| Compound | Symmetry | Case | Functional | Remark | Result | measured |
|---|---|---|---|---|---|---|
| silver dicyanamide | #63 | - | MS1 | - | conduction-band effective mass 0.41 m₀ | - |
| Al4P3As | R3m | - | DFT-r2SCAN | - | lowest optical phonon frequency at Γ (imaginary shown as negative) 74.92 cm⁻¹; Tr(κL)/3 at 300 K 58.17 W/mK; in-plane (⊥ c) lattice thermal conductivity at 300 K 69.82 W/mK; orientation-averaged phonon thermal conductivity at 300 K for isotopically pure material 58.17 W/mK | - |
| CaAg3Ga2 | Cmmm | +2% biaxial strain in the (001) plane | DFT-HSE06 | without LO-TO splitting | ω_max(Γ) 196 cm⁻¹ | - |
| L12 TiCo₃ | #221 | (110)-plane biaxial strain: +2.4% | DFT-r2SCAN | doubtful | computed VBM–CBM gap 0.00 eV | - |
| As1 Ba3 Br3 P2 Sr3 | #8 | - | r2SCAN+D3(BJ)-ATM | - | average high-frequency dielectric constant 5.123; orientationally averaged refractive index in the long-wavelength limit 2.263 | - |
| intermetallic Co₄MnFe₃ | #229 | - | DFT-HSE06 | - | heat of formation -0.38 eV per atom | - |
| ZrGe2 | Fddd | - | DFT-HSE06 | - | heat of formation -0.58 eV per atom | - |
| Cu2ZnGeTe4 | I-42m | -1.5% uniaxial strain along [100] | DFT-HSE06 | - | V/N 27.3 Å³ per atom | - |
| intermetallic WRuIr₂ | #40 | - | SevenNet-l3i5 (machine-learned potential) | - | V/N 14.7 Å³ per atom | - |
| As3 Cs2 Mg4 Na2 P1 | #107 | - | DFT (LDA) | - | V/N 26.7 Å³ per atom | - |
| akimotoite (MgSiO3) | R-3 | - | DD-RSH-CAM | - | computed smallest valence-to-conduction band gap at the same k-point 10.50 eV | MgSiO3 (enstatite, Pbca): band gap = 8.8 eV (300 K, normal-incidence specular reflectance) |
| In2 S4 Te1 | #12 | (001)-plane biaxial strain: -0.75% | MACE-MPA-0+D3(BJ) (machine-learned potential) | - | V/N 25.5 Å³ per atom | - |